Crystal, Space group, Case, Theory, Remark, Result, observed
Al₂In₃As₂Sb₃, Imm2, "ε_[001] = -2%, uniaxial", PET-OMat-S (machine-learned potential), -, average volume per atom 30.9 A^3/atom, -
ordered Cd₀.₅Zn₀.₅S, P-4m2, at the lattice parameters of CdZnSe₂, PET-OMAD-S (machine-learned potential), without LO-TO splitting, maximum zone-center phonon frequency (no LO-TO splitting) 253 cm⁻¹, -
Pt-Cu-Al compound Pt₂CuAl, P4/mmm, -, DFT (LDA), -, average DOS within approximately ±0.2 eV of the Fermi level 0.182 states/eV per atom; mean magnitude of the group velocity on the Fermi surface 6.092 10⁵ m/s, -
rutile vanadium(IV) oxide, P4₂/mnm, -, DFT-r2SCAN, -, calculated density 4.702 g/cm^3; ⟨d_NN⟩ 1.913 Å; unit cell dimension a 4.545 Å; unit cell dimension c 2.836 Å; mean distance d_avg of the 6 nearest atoms from the V site 1.919 Å, "density = 4.65 g/cm³ (tetragonal, theoretical density), a = 4.555, c = 2.851 Å (rutile, metallic phase, above transition temperature)"
TiCrB, P-62m, -, PET-OMat-S (machine-learned potential), -, compression modulus 203 GPa, -
silver arsenide (AgAs₂), Pa-3, -, DFT-PBEsol, -, average DOS within approximately ±0.4 eV of the Fermi level 0.467 states/eV per atom, -
TiPbO₂Te, P4/mmm, -, DFT-PBE, -, average volume per atom 18.9 A^3/atom, -
NbOS, -, 2D sheet, revPBE, doubtful, workfunction 5.91 eV, -